Computed values

When the reaction O-W(NtBu)2(NMe2)* + NH3 → O-W(NtBu)2(NH2)* + HNMe2 (co-reactant's ligand exchange; following O-H* + W(NtBu)2(NMe2)2 → O-W(NtBu)2(NMe2)* + HNMe2; the grafted W is bonded to one O of the surface) on α-cristobalite SiO2(101) surface with 4.9 single silanol groups/nm² (periodic cell with a 1.63 nm² cross section) is calculated with rev-vdW-DF2//r2SCAN+rVV10 (remark: not checked against measurements), the adsorption energy before reaction (negative if bound) is -0.69 eV, the reaction energy (from the separated reactants to the separated products) is 0.52 eV, the reaction energy (from the separated reactants to the separated products, at the best site found) is 0.30 eV, the reaction energy (from the separated reactants to the adsorbed products, before desorption) is 0.22 eV and the desorption energy of the gaseous product is 0.29 eV.

When the etch step (*Si)GeF3 + F2(g) → *SiF + GeF4(g) (F2 breaking the last Ge-Si back bond; once the site has reacted with 2 F2; Ge in place of the reacting Si atom) on Si(100)-(2×1):F with one F on each dimer atom (lateral cell area of 1.18 nm²) is calculated with rev-vdW-DF2//r2SCAN+rVV10 (remark: not checked against measurements), the adsorption energy before reaction (negative if bound) is -0.10 eV.

When the etch step (*N)SnF3 + HF(g) → *NH + SnF4(g) (HF breaking the last Sn-N back bond; once the site has reacted with 2 HF; Sn in place of the reacting Si atom; the site also has a dative bond to *NH; the site also has a dative bond to *NH2) on β-phase Si3N4 (0001) surface functionalized with NH2 at 6.0 groups/nm² and NH at 6.0 groups/nm² (periodic slab with a lateral area of 1.50 nm²) is calculated with HSE06-D3(BJ)//r2SCAN+rVV10 with a ωB97M-V cluster correction (remark: not checked against measurements), the adsorption energy before reaction (negative if bound) is -0.86 eV.

When the reaction O-H* + Zr(NMe2)4 → O-Zr(NMe2)3* + HNMe2 (first ligand exchange) on Ge(100)-2×1 covered by OH and H (one each per dimer), same-side OH arrangement along the dimer row (1.28 nm² slab cell) is calculated with RPBE//r2SCAN+rVV10 (remark: not checked against measurements), the adsorption energy before reaction (negative if bound) is 0.62 eV, the reaction energy (from the separated reactants to the separated products) is -0.59 eV, the reaction energy (from the separated reactants to the separated products, at the best site found) is -0.73 eV, the reaction energy (from the separated reactants to the adsorbed products, before desorption) is -0.38 eV and the desorption energy of the gaseous product is -0.22 eV.